Computed values

NiSn2F6 (10-10) [P-3], t_film = 15.2 Å | r2SCAN+rVV10 | largest single-site spin moment (m_max): 1.758 μB
CrRbSe2 (11-20) [R-3m], t_film = 5.7 Å | optB88-vdW | largest single-site spin moment (m_max): 3.252 μB
Ba2FeTaO6 [Fm-3m] | LDA (remark: not the ground state; doubtful: the moment doesn't fit the electron count, so bands are partly filled on this k-mesh) | largest single-site spin moment (m_max): 3.915 μB
cubic perovskite TlMnCl3 [Pm-3m] | PBEsol | largest single-site spin moment (m_max): 4.265 μB; vs experimental value: TlMnCl3 (phase not stated): ordered moment = 4.7 μB (for Mn, 77 K)
Ti2NiO5 [Cmcm] | PBEsol | largest single-site spin moment (m_max): 1.509 μB
SrB2MnO6 [R-3] | optB88-vdW+U | largest single-site spin moment (m_max): 3.098 μB
Gd3Au3Bi4 [I-43d], Sn substituting for Bi, 1 in 16 | PBEsol | largest single-site spin moment (m_max): 6.937 μB
La6IrO12 [R-3] | r2SCAN (remark: doubtful) | largest single-site spin moment (m_max): 1.400 μB
VOBr2 [Immm], two-dimensional structure, 2-layer-thick film | HISS | largest single-site spin moment (m_max): 0.900 μB
BiMnCuSe3 (010) [P21/m], t_film = 7.9 Å | LDA (remark: not the ground state) | largest single-site spin moment (m_max): 4.116 μB
VTiO3 [R3c] | PBEsol (remark: not the ground state) | largest single-site spin moment (m_max): 1.093 μB
IrBa3O6 [C2/m] | HISS (remark: not the ground state) | largest single-site spin moment (m_max): 1.598 μB
Sn4Ge4AsO15 [Imm2] | PBEsol+D3 (remark: doubtful: the moment doesn't fit the electron count, so bands are partly filled on this k-mesh) | largest single-site spin moment (m_max): 0.570 μB
CuSr2P2O8 (001) [C2/m], t_film = 18.8 Å | HISS (remark: not the ground state) | largest single-site spin moment (m_max): 0.799 μB
zircon VGdO4 | PBEsol | largest single-site spin moment (m_max): 6.784 μB
SnNb2MoS8 [P3m1], Ta substituting for Nb (site 2 of 2), 1 in 6 | HSE06+D3(BJ) | largest single-site spin moment (m_max): 0.696 μB
AmCl3 [P63/m] | PBEsol+U | largest single-site spin moment (m_max): 6.125 μB
CoMgF5 [C2/c] | r2SCAN+rVV10 (remark: not the ground state) | largest single-site spin moment (m_max): 3.186 μB
Ni7Fe [P-6m2], silver-on-nickel substitution (site 1 of 4), dopant: Ag, 3.57% | PBEsol | largest single-site spin moment (m_max): 2.423 μB
La3PuBr12 [P-6] | PBEsol | largest single-site spin moment (m_max): 5.021 μB | energy of mixing ΔE_mix (reference states: PuBr3 and LaBr3, both in space group P63/m): 7.700 meV/atom
Cr5Al [Cmmm] | vdW-DF2 (remark: doubtful: the moment doesn't fit the electron count, so bands are partly filled on this k-mesh) | largest single-site spin moment (m_max): 1.871 μB
CeBaI4 [C2/c] | PBEsol | largest single-site spin moment (m_max): 1.079 μB | density of electronic states g(E) within roughly 0.4 eV on either side of the Fermi level: 1.235 states/eV per atom | spin polarisation in the vicinity of the Fermi level: 83.13 %
Fe2ZrBa3O9 [P-3m1], sulfur-on-oxygen substitution (next to 2 Fe), dopant: S, 3.7% | GAM (remark: doubtful: the cells may differ in a second way, such as a distortion that only some of them made, so their differences needn't come from the stated change) | largest single-site spin moment (m_max): 3.561 μB
double perovskite RhLa2MgO6 | HSE06 | largest single-site spin moment (m_max): 0.628 μB
AgFeKF6 [C2], neutral fluorine vacancy (site 3 of 3), 27-site supercell | r2SCAN | largest single-site spin moment (m_max): 4.104 μB
Sr2GdO4 [Pbam], (010) surface, 15.1 Å film | HSE06 | largest single-site spin moment (m_max): 6.822 μB
CuSeO4 [C2/c] | PBEsol+U | largest single-site spin moment (m_max): 0.659 μB; vs experimental value: CuSeO4 (Pnma): ordered moment = 0.9 μB (for Cu, 7.2 K)
Ga3AlP3Sb [P3m1], Ni substituting for Ga (site 2 of 6), 1 in 18 | r2SCAN+rVV10 | largest single-site spin moment (m_max): 0.569 μB
NiMnSe2O8 [P-3m1] | r2SCAN+rVV10 (remark: not the ground state) | largest single-site spin moment (m_max): 4.508 μB
PaCl4 [I41/amd] | HISS | largest single-site spin moment (m_max): 0.914 μB
VPbBaO4 [Cmcm] | HSE06 | largest single-site spin moment (m_max): 0.855 μB
Zr6S3Se8Cl, two-dimensional structure, intermediate pair | PBEsol | largest single-site spin moment (m_max): 0.000 μB